ωB97M-V/SMD//B3LYP-D4 run on the second transition state in the aqueous oxidation of the Si-Si bond of SiF-Si at a corner of a ten-atom cage cut from silicon and capped with H, as on a (111) face (a cluster model of silicon) by HO2⁻, 3 further explicit waters, etchant at 1 mol/L, multistep oxidation; at this point: Si-O forms, Si-Si breaks, O-O breaks and H transfer finished: Si-Si Wiberg bond order (bond to the leaving group) = 0.70, intrinsic atomic orbital charge on the central Si = 0.52 e, intrinsic atomic orbital charge on the leaving Si = 0.60 e, Si-O Wiberg bond order (forming bond) = 0.19
ωB97M-V/SMD//B3LYP-D4 run on the intermediate in the aqueous oxidation of the Si-Si bond of Si(NH2)3-SiH3 (a cluster model of silicon-rich nitride) by peracetic acid, 3 further explicit waters, etchant at 1 mol/L, multistep oxidation; at this point: adduct finished: Si-Si Wiberg bond order (bond to the leaving group) = 0.86, intrinsic atomic orbital charge on the central Si = 1.38 e, intrinsic atomic orbital charge on the leaving Si = 0.30 e, Si-O Wiberg bond order (new bond) = 0.51
ωB97M-V/SMD//B3LYP-D4 run on first transition state in the aqueous cleavage of the Si-Si bond of SiH(SiH3)(OH)-SiH3 (a cluster model of silicon) by OH⁻ with N(CH3)4⁺, 3 further explicit waters, etchant at 1 mol/L, its parts already together, associative path; at this point: Si-O forms and H transfer finished: Si-Si Wiberg bond order (bond to the leaving group) = 0.96, intrinsic atomic orbital charge on the central Si = 0.68 e, intrinsic atomic orbital charge on the leaving Si = 0.34 e, Si-O Wiberg bond order (forming bond) = 0.10
ωB97M-V/SMD//B3LYP-D4 run on the first intermediate in the aqueous cleavage of the Si-Si bond of SiF3-Si(SiH3)(GeH3)2 (a cluster model of SiGe) by HF, 3 further explicit waters, etchant at 1 mol/L, associative path; at this point: adduct finished: Si-Si Wiberg bond order (bond to the leaving group) = 0.87, intrinsic atomic orbital charge on the central Si = 1.72 e, intrinsic atomic orbital charge on the leaving Si = -0.19 e